Calculated properties

At the r²SCAN level, a Zn atom (neighbours O at 1.85, 1.97 and 1.97 Å; nearest metal Ga at 2.71 Å; 2.04 Å from the defect) at an O vacancy (charge +1; the missing O was bonded to 1 Ga and 2 Zn; nearest metals Ga at 1.7 Å, Zn at 2.0 Å, Zn at 2.1 Å, Zn at 2.9 Å and Zn at 3.8 Å) in amorphous GaZnO_x (Ga/Zn = 1/1) (remark: not checked against measurements; a learned potential made the glass; the isotropic part lacks core polarization; this form is never the stable one in HSE06) shows an isotropic ⁶⁷Zn hyperfine coupling constant of 28.2 MHz, a principal value of A(⁶⁷Zn) with the smallest magnitude of 22.9 MHz, a principal value of A(⁶⁷Zn) with the second-largest magnitude of 25.8 MHz and a ⁶⁷Zn hyperfine tensor eigenvalue of greatest magnitude of 35.9 MHz.
At the r²SCAN on PBEsol geometries level, Sn on Ru's site at the prismatic ⟨a⟩ edge dislocation in Ru (P63/mmc) (Burgers vector 1/3⟨11-20⟩, line along [0001], glide plane (1-100), one defect per 8.5 Å of line) (remark: this method missed its lab check in other metals) shows a binding energy to the dislocation (positive = attractive) of 1.96 eV.
At the HSE level, tetragonal ZrO₂ in P42/nmc with Mo at 12.5% of the cation sites and cation vacancies at 6.25% of the cation sites for charge neutrality (0 GPa, Zr₂₆Mo₄O₆₄ quasirandom supercell, single configuration) (remark: not checked against measurements; the tetragonal cell is distorted, and is tetragonal only on average) shows a short lattice constant of the pseudocubic cell of 5.099 Å, a median of the three pseudocubic lattice parameters of 5.105 Å and a length of the longest pseudocubic cell edge of 5.197 Å.
At the B2GP-PLYP-D3(BJ)//ωB97X-D3(BJ) level, bond scission in a free Mn(OAc) molecule yielding Mn and OAc (remark: not checked against measurements) shows a 0 K bond dissociation energy of 3.63 eV.
According to r²SCAN+rVV10, an isolated slab with 8 metal-atom layers built from bulk ferroelectric Pca21 HfO₂ in the (011) orientation ([001] polar axis, 1×2 in-plane cell, 1 OH⁻ per 74 Å² cell bound to the positive side, each balanced by one H⁺ bound to the negative side) (remark: not checked against measurements) has a relative change in interlayer spacing from the bulk value for cation layers 7 and 8 (layer 1 at the positive face of the polarisation) of -13.0 %.
At the PBE0-D3(BJ)//ωB97X-D3(BJ) level, the removal of NH₃ from gaseous GaH₃(NH₃) to leave GaH₃ (remark: not checked against measurements) shows a 0 K bond dissociation energy of 0.85 eV.
According to ωB97M-V/SMD//B3LYP-D4, the aqueous cleavage of the In-O bond of In(OH)2(H2O)-OGa(OH)2(H2O) (a cluster model of an oxide of In, Ga, Zn or Sn, such as IGZO or ITO) by oxalic acid (3 further explicit waters, etchant at 1 mol/L, a path on which the metal first binds the new group) (remark: this method missed its lab check; no saddle was found, so a constrained structure stands in for it; includes the metal's uptake of water; the metal may hold too few waters; forms with a further bridge, which can be much lower, were left out) has a ΔG_TS2 relative to the free reactants (In-O bond forming, T = 25 °C) of -45.0 kJ/mol.
According to HSE06 on r²SCAN geometries, an In atom (neighbours O at 2.06, 2.12, 2.14, 2.14 and 2.19 Å; nearest metal Zn at 3.13 Å; 2.67 Å from the defect) at an O vacancy (charge +2; the missing O was bonded to 2 In, 1 Ga and 1 Zn; nearest metals In at 2.0 Å, Zn at 2.2 Å, Ga at 2.3 Å, In at 2.7 Å and Zn at 3.3 Å) in amorphous In-Ga-Zn oxide (In:Ga:Zn = 1:3:6) (remark: such values missed their lab check, which had only other elements; a learned potential made the glass; includes a lasting rearrangement of the glass; the sign means little, as η is near 1) has a C_Q(¹¹⁵In) of -260 MHz and a η (EFG) of 0.93.
According to GGA-PBEsol, Ca₃Zr₂O₇ (Ruddlesden-Popper) ((001) film at 0% biaxial strain, space group Cmc21, the ideal Ruddlesden-Popper cell's axes a ≤ b) (remark: the same calculation in PBEsol on the r2SCAN+rVV10 structure missed its lab check) has a high-frequency dielectric constant along a of 4.40, a high-frequency dielectric constant along b of 4.40 and an optical permittivity ε∞ along c of 4.29.
According to r²SCAN+rVV10, coherently strained Ir on Ag(110) (2 ML) has a Φ of 5.58 eV, a shortest distance between the first layer and substrate Ag atoms of 3.11 Å, a mean Bader charge per first-layer atom of -0.12 e, an abs(μ_spin) per atom (Hirshfeld, top layer) of 0.00 Bohr magnetons and a top-layer εd relative to EF of -1.94 eV.
At the transition-state theory on PBEsol with r²SCAN+rVV10's prefactor level, a single Pt adatom at a densely packed step edge of Cu(100) (remark: the same calculation in r2SCAN+rVV10 missed its lab check on barriers) shows an edge-diffusion jump rate per path along the base of the step at 25 °C of 5700 s⁻¹, an edge-diffusion jump rate per path along the base of the step at 100 °C of 320000 s⁻¹, an edge-diffusion jump rate per path along the base of the step at 250 °C of 3e+07 s⁻¹ and an edge-diffusion jump rate per path along the base of the step at 400 °C of 3.8e+08 s⁻¹.
According to transition-state theory on optB88-vdW//r²SCAN+rVV10, the reaction Si-H* + SiMe3(NMe2) → Si-SiMe3* + HNMe2 (SiMe3(NMe2) = (dimethylamino)trimethylsilane) on Si(100) (2×1) reconstructed surface with every dimer atom capped by one H (supercell area 1.18 nm², p_gas = 10 Pa) (remark: r2SCAN+rVV10 missed its lab check on sticking probabilities) has a common logarithm of the net per-site reaction rate in s⁻¹ at 150 °C, competition from other reactions ignored of -11.9, a common logarithm of the net per-site reaction rate in s⁻¹ at 250 °C, competition from other reactions ignored of -9.9, a common logarithm of the net per-site reaction rate in s⁻¹ at 350 °C, competition from other reactions ignored of -8.6 and a common logarithm of the net per-site reaction rate in s⁻¹ at 450 °C, competition from other reactions ignored of -7.7.